| crystal | symmetry | case | theory | remark | result |
|---|---|---|---|---|---|
| cyclo[CH2CH2CHCHCH] adsorbed on Al-terminated θ-CuAl2(001) | - | - | r²SCAN+rVV10//rev-vdW-DF2 | the same calculation in rev-vdW-DF2 missed its lab check | energy of formation from CH₄(g) and H₂(g) 4.56 eV |
| single molybdenum adatom on suspended monolayer MoSe₂ (1H polytype) without defects | - | - | RPBE on r²SCAN+rVV10 geometries | not checked against measurements; assumes that the spin changes freely; a lower state that displaces an atom of the sheet isn't counted | activation energy for penetration of the sheet from its lowest-energy site 0.93 eV |
| sulfur replacing silicon at a (112)[11̄0] symmetrical tilt boundary in C11b MoSi₂ | - | areal solute density 2.44 atoms/nm² | r²SCAN | - | shortest S-Si contact 2.13 Å; shortest S-Mo contact 2.43 Å; Bader charge of the S solute -1.28 e; grain boundary expansion relative to the clean boundary, measured along the boundary normal -0.03 Å |
| beta-Si3N4 | P63/m | C on N's site next to interstitial O, charge +2, C1 symmetry, atom: the defect's O, with 1 C and 2 Si as neighbours | r²SCAN | - | largest eigenvalue of the on-site force-constant matrix (all other atoms held fixed) 39.2 eV/Å²; on-site force constant along the intermediate principal axis (all other atoms fixed) 18.8 eV/Å²; on-site IFC (softest axis, other atoms fixed) 9.60 eV/Å² |